Simulation summary

compound	case	method	result
Bi2Te3	sheet, both in-plane lattice constants changed by +1.5%	PET-OMAD-S (machine-learned potential)	frequency of the lowest Γ-point optical mode (negative values denote imaginary frequencies) 36.85 cm-1
ScTeCl	sheet, uniaxially strained in-plane by +3.6%, normal to a shortest lattice vector, remaining dimensions unchanged	LDA	EA 5.07 eV